{"formula": "P-4m2 InGaSb2(100) [zincblende (110)] on Cc Cu2GeSe3(010)", "xc": "r²SCAN+rVV10", "work of separation [J/m²]": 0.724, "shortest distance across [Å]": 2.44, "interface dipole [eV]": -0.615}
{"formula": "orthorhombic Mo₂C(111) on orthorhombic W₂C(111)", "xc": "r²SCAN+rVV10", "work of separation [J/m²]": 6.91, "shortest distance across [Å]": 2.09, "contact potential [eV]": -0.304}
{"formula": "scheelite-type HfGeO₄(001) on cubic KCl(100)", "xc": "r²SCAN+rVV10", "work of separation [J/m²]": 0.289, "shortest distance across [Å]": 2.68, "interface dipole [eV]": 0.901}
{"formula": "trigonal La₂O₃(0001) on monoclinic In₂Ge₂O₇(110)", "xc": "r²SCAN+rVV10", "work of separation [J/m²]": 1.52, "shortest distance across [Å]": 2.08, "interface dipole [eV]": -0.980}
{"formula": "orthorhombic BaSiO₃(001) on trigonal CaMg₂Bi₂(011̄1), lattice match 3", "xc": "r²SCAN+rVV10", "work of separation [J/m²]": 0.355, "shortest distance across [Å]": 2.13, "interface dipole [eV]": -1.60}
{"formula": "cubic CsF(110) on tetragonal CuGaS₂(110)", "xc": "r²SCAN+rVV10", "work of separation [J/m²]": 0.564, "shortest distance across [Å]": 1.82, "interface dipole [eV]": -2.00}
{"formula": "orthorhombic YGe(010) on orthorhombic YSi(010), lattice match 3", "xc": "r²SCAN+rVV10", "work of separation [J/m²]": 2.45, "shortest distance across [Å]": 2.96, "contact potential [eV]": 0.0934}
{"formula": "monoclinic Co₂Al₉(001) on hexagonal WC(101̄0)", "xc": "r²SCAN+rVV10", "work of separation [J/m²]": 3.90, "shortest distance across [Å]": 1.97, "contact potential [eV]": -1.09}
{"formula": "P63/m Si3N4(10-10) on I-42d CuInS2(110)", "xc": "r²SCAN+rVV10", "work of separation [J/m²]": 1.39, "shortest distance across [Å]": 1.91, "interface dipole [eV]": -0.232}
{"formula": "Cmcm TiSi2(010) on P42/mnm TaO2(110)", "xc": "r²SCAN+rVV10", "work of separation [J/m²]": 2.10, "shortest distance across [Å]": 1.74}
{"formula": "rock-salt TbTe(100) on fcc Cu(100), lattice match 4", "xc": "r²SCAN+rVV10", "work of separation [J/m²]": 1.82, "shortest distance across [Å]": 2.63, "contact potential [eV]": -1.63}
{"formula": "orthorhombic ZnSb(010) on skutterudite IrAs₃(110)", "xc": "r²SCAN+rVV10", "work of separation [J/m²]": 1.49, "shortest distance across [Å]": 2.33, "interface dipole [eV]": -0.0969}
{"formula": "Fd-3m Ti2C(111) on Fm-3m ZrO2(111)", "xc": "r²SCAN+rVV10", "remark": "this method failed a lab check: work of separation", "work of separation [J/m²]": 3.33}
{"formula": "cubic ZrN(100) on cubic ZrIr₃(100)", "xc": "r²SCAN+rVV10", "work of separation [J/m²]": 4.17, "shortest distance across [Å]": 2.36, "contact potential [eV]": -2.98}
{"formula": "fcc Pt(100) on SnSe(010) (Cmcm)", "xc": "r²SCAN+rVV10", "remark": "this method failed a lab check: work of separation", "work of separation [J/m²]": 2.03}
{"formula": "rhombohedral Y₂C(101̄4) on orthorhombic YAlO₃(001)", "xc": "r²SCAN+rVV10", "remark": "this method failed a lab check: work of separation", "work of separation [J/m²]": 1.77}
{"formula": "hexagonal Tc(101̄1) on tetragonal Ga₂Te₅(101)", "xc": "r²SCAN+rVV10", "remark": "this method failed a lab check: work of separation", "work of separation [J/m²]": 3.40}
{"formula": "Fd-3m Ge(111) on R-3m GaGeTe(0001)", "xc": "r²SCAN+rVV10", "work of separation [J/m²]": 0.683, "shortest distance across [Å]": 3.45, "interface dipole [eV]": 0.342}
{"formula": "tetragonal ZrSiS(001) on tetragonal FePt(100), lattice match 3", "xc": "r²SCAN+rVV10", "work of separation [J/m²]": 1.98, "shortest distance across [Å]": 2.31, "contact potential [eV]": 0.100}
{"formula": "trigonal TiTe₂(0001) on monoclinic LaNbO₄(110)", "xc": "r²SCAN+rVV10", "remark": "this method failed a lab check: work of separation", "work of separation [J/m²]": 0.377}
{"formula": "trigonal SrSb₂O₆(101̄2) on monoclinic TaON(100)", "xc": "r²SCAN+rVV10", "work of separation [J/m²]": 1.31, "shortest distance across [Å]": 1.99, "interface dipole [eV]": -0.482}
{"formula": "monoclinic Ni₅Ge₃(001) on orthorhombic InGaN₂(010) [wurtzite (10-10)]", "xc": "r²SCAN+rVV10", "remark": "this method failed a lab check: work of separation", "work of separation [J/m²]": 2.60}
{"formula": "orthorhombic perovskite NaMgF₃(001) on orthorhombic Rh₂O₃(010), lattice match 3", "xc": "r²SCAN+rVV10", "work of separation [J/m²]": 2.05, "shortest distance across [Å]": 2.04, "interface dipole [eV]": -1.18}
{"formula": "R-3m KBiS2(10-14) on Fm-3m NaI(110)", "xc": "r²SCAN+rVV10", "work of separation [J/m²]": 0.272, "shortest distance across [Å]": 2.87, "interface dipole [eV]": -0.734}
{"formula": "antiperovskite Ti₃InN(100) on SiC(110) (F4̄3m)", "xc": "r²SCAN+rVV10", "remark": "this method failed a lab check: work of separation", "work of separation [J/m²]": 3.85}
{"formula": "cubic GaAs(111)B on trigonal La₂O₂Se(0001)", "xc": "r²SCAN+rVV10", "work of separation [J/m²]": 0.980, "shortest distance across [Å]": 1.82, "interface dipole [eV]": 0.965}
{"formula": "Cmcm MgTi2O5(001) on Pnna BiNbO4(010)", "xc": "r²SCAN+rVV10", "work of separation [J/m²]": 1.39, "shortest distance across [Å]": 1.96, "interface dipole [eV]": 0.0649}
{"formula": "F-43m AlAs(110) on Pnma CsPbBr3(010)", "xc": "r²SCAN+rVV10", "work of separation [J/m²]": 0.622, "shortest distance across [Å]": 2.46, "interface dipole [eV]": 0.281}
{"formula": "tetragonal Sn(101) on orthorhombic IrGe(001)", "xc": "r²SCAN+rVV10", "work of separation [J/m²]": 1.96, "shortest distance across [Å]": 2.62, "contact potential [eV]": -0.672}
{"formula": "tetragonal TiAl₃(001) on hexagonal CuS(0001)", "xc": "r²SCAN+rVV10", "work of separation [J/m²]": 3.12, "shortest distance across [Å]": 2.22, "contact potential [eV]": 0.570}
{"formula": "orthorhombic BaBr₂(001) on rhombohedral Al₂O₃(0001)", "xc": "r²SCAN+rVV10", "work of separation [J/m²]": 1.10, "shortest distance across [Å]": 2.46, "interface dipole [eV]": -0.664}
{"formula": "fcc Ag(100) on trirutile MgSb₂O₆(100)", "xc": "r²SCAN+rVV10", "remark": "this method failed a lab check: work of separation", "work of separation [J/m²]": 1.14}